Computed values

| formula | symmetry | system | theory | remark | result |
|---|---|---|---|---|---|
| WRu2Ni | P4/mmm | +2% uniaxial strain along [001] | r2SCAN meta-GGA | doubtful: differences from other cells or methods may come from unequal k-meshes, smearings or other settings | lowest zone-centre optic mode frequency (negative when imaginary) 107.2 cm⁻¹ |
| BaAs3 | C2/m | +0.8% biaxial strain in the (001) plane | PET-OMAD-S (machine-learned potential) | - | lowest zone-centre optic mode frequency (negative when imaginary) 42.19 cm⁻¹ |
| HfIrPdIn | F-43m | - | PET-OMAD-S (machine-learned potential) | - | lowest zone-centre optic mode frequency (negative when imaginary) 89.11 cm⁻¹ |
| Hf2MoFe | Fm-3m | - | r2SCAN meta-GGA | - | lowest zone-centre optic mode frequency (negative when imaginary) 151.3 cm⁻¹ |
| strontium superoxide (SrO<sub>4</sub>) | C2/c | - | HSE06 hybrid DFT | - | lowest zone-centre optic mode frequency (negative when imaginary) -245.4 cm⁻¹ |
| ScSbO<sub>4</sub> | Cmmm | +0.8% uniaxial strain along [010] | r2SCAN meta-GGA | - | lowest zone-centre optic mode frequency (negative when imaginary) 125.5 cm⁻¹; average κ<sub>L</sub> at 300 K 34.60 W/mK; κ<sub>l</sub>,avg (300 K, no isotope scattering) 34.79 W/mK |
| 2-manganese tetraphosphide | - | +2% biaxial strain in the (010) plane | HSE06 hybrid DFT | - | lowest zone-centre optic mode frequency (negative when imaginary) 176.0 cm⁻¹ |
| TiVCo<sub>2</sub>P<sub>2</sub> | P-4m2 | - | r2SCAN meta-GGA | - | lowest zone-centre optic mode frequency (negative when imaginary) 194.7 cm⁻¹ |